Formula & Case & Functional & Remark & Result \\
\hline
gas-phase dissociative ionization e⁻ + AuMe(CNMe) → AuMe + CNMe⁺ + 2 e⁻ & CNMe: methyl isocyanide & PBE0-D3(BJ)//ωB97X-D3(BJ) & not checked against measurements & thermodynamic threshold energy at 0 K 13.12 eV \\
substitutional N on the O site in amorphous In-Zn-O (In:Zn = 1:3) & O site originally coordinated by Zn (2.02 Å) and three In (2.11, 2.11 and 2.45 Å) & DD-PBE0 & a learned potential made the glass; not checked against measurements, and a related check on crystals missed; a single hole may be bound too weakly; one site in one model & (+/0) thermodynamic transition level below the conduction band edge 0.95 eV; (0/−) thermodynamic transition level below the conduction band edge 0.70 eV; (+/0) thermodynamic transition level above the valence band edge 1.83 eV; (0/−) thermodynamic transition level above the valence band edge 2.07 eV \\